DFT results

MnSr2O3Cl in P4/nmm; r2SCAN meta-GGA; theoretical VBM–CBM gap: 0.00 eV
InAl2YN4 in P2/m; HSE06 hybrid DFT; ΔH_f: -0.92 eV/atom
Sn2Pb6Te3S5 in Cm; PET-MAD-S 1.6 (machine-learned potential); volume: 30.4 Å³ per atom
NiCo3Si2 in Pmn2_1, iridium at the cobalt position (Ir_Co) (site 2 of 3), substitution level 1/12; r2SCAN meta-GGA; cell parameter a: 3.719 Å; lattice constant b: 4.934 Å; cell length c: 7.026 Å; doped-site bond distance d_avg, averaged over the 13 nearest neighbours: 2.568 Å; relative variation of the volume per atom: 2.258 %
V2MnCa2O8 in C2/m; HSE06 hybrid DFT; volume: 11.7 Å³ per atom
VNi2Al3 in P4/mmm, (110) surface, 5.9 Å film; r2SCAN meta-GGA (remark: doubtful); surface formation energy: 1.79 J/m²
TaNb14Mo in P4/mmm; HSE12s; near-Fermi-level density of states (DOS, window half-width ≈ 0.4 eV): 1.167 states/eV per atom
GaRuNi3Y4 in Cm; MACE-MPA-0 (machine-learned potential); bulk modulus K: 83 GPa